First-principles data

| crystal | system | theory | remark | binding energy (positive if bound) relative to interstitial H 5.2 Å into the amorphous SiO2 (Fermi level at the VBM of Si0.75Ge0.25) [eV] | binding energy (positive if bound) relative to interstitial H 5.2 Å into the amorphous SiO2 (Fermi level at mid-gap of Si0.75Ge0.25) [eV] | binding energy (positive if bound) relative to interstitial H 5.2 Å into the amorphous SiO2 (Fermi level at the CBM of Si0.75Ge0.25) [eV] |
|---|---|---|---|---|---|---|
| (V_O + H) complex near the SiO2/Si0.75Ge0.25(110) interface with Si0.75Ge0.25 coherently strained to Si | distance from interface 1 into the amorphous SiO2: 0.3 Å | HSE | one site in one model; not checked against measurements | 0.43 | 0.47 | 1.03 |